Computed values

r2SCAN run on cubic Ba2GaTaO6 (Fm-3m), window: 450 900 finished: frequency of the strongest IR mode between 450 and 900 cm⁻¹ = 545 cm^-1, IIR of the most intense line in the range 450–900 cm⁻¹ = 1897 km/mol per formula unit, volume-normalized sum of IR mode intensities from 450 to 900 cm⁻¹ = 14.48 km/mol per Å³, intensity of the strongest IR band in the 450–900 cm⁻¹ region relative to the total IR intensity at all frequencies = 17 %, highest Γ-point phonon frequency without LO–TO splitting = 789 cm^-1